DFT results

When the Ni<sub>Au</sub> defect in tetragonal Au<sub>2</sub>Cu [I4/mmm] (1/18 substitution) is calculated with hybrid DFT (HSE06), the ΔE<sub>sub</sub> is 0.43 eV.
We ran DFT (r2SCAN) on Zr8CrFe2Pt [C222] (remark: doubtful: it includes the strain energy of another functional's geometry) and found that its ΔH<sub>f</sub> is -0.13 eV per atom.